First-principles data

Within SevenNet-l3i5+D3(BJ) (machine-learned potential), K2Sn3Te5 (100) (C2/m) (6.8 Å thick film) is found to have a surface energy of 0.28 J/m2. The neutral Zn vacancy (site 2 of 5) in CaYZn10 (Pmmm) (simulation box of 24 atoms) was studied in GGA-PBEsol, where its density of states within about 0.4 eV of the Fermi level equals 0.357 states/eV per atom. Within HSE, InGaB2N4 (I-42m) is found to have a computed widest gap near the Fermi level of 3.369 eV and a computed gap between filled and empty levels of 3.369 eV. Within GGA-PBEsol, neutral H at an interstitial site in Sc5Ir3 (P63/mcm) (simulation box of 32 atoms) is found to have a density of states within about 0.4 eV of the Fermi level of 0.761 states/eV per atom. Within HSE, P substituting for C (site 4 of 4) in Ta5V2C7 (R-3m) (14.3% P) is found to have a density of states within about 0.4 eV of the Fermi level of 0.334 states/eV per atom. A substitutional Sb impurity at the S site in Ba3SSe2 (C2/c) (1-in-6 replacement) was studied in r²SCAN+rVV10, where its net spin moment of the cell equals 1 μB and its largest spin moment on one atom equals 0.579 μB. SrGeN2 (110) (I-42d) (6.0 Å thick film) was studied in HSE, where its mean distance to the nearest neighbour equals 1.997 Å, its distance between the film's outermost nuclei equals 4.774 Å and its shortest distance between two atoms equals 1.742 Å. Within PET-OMAD-S (machine-learned potential), Hf4GeC2Bi (11-20) (P-6m2) (5.0 Å thick film) is found to have a surface energy of 2.06 J/m2. Within HSE, a slab model of the (100) surface of MgHf2Ni2 (~7 Å thick, indexed on the ordered crystal's axes, outermost Hf replaced by Ti) is found to have a net moment of 0.32 μB/atom. Co4Al3Ga5 (P-43m) was studied in HSE, where its density of states within about 0.4 eV of the Fermi level equals 0.448 states/eV per atom. Within EAM (force field), Au5Cu (110) (P4/mmm) (4.0 Å thick film) is found to have a surface energy of 1.47 J/m2. Within PBEsol+DMFT, V2WB6 (10-10) (P6/mmm) (4.5 Å thick film) is found to have a computed band gap of 0.00 eV.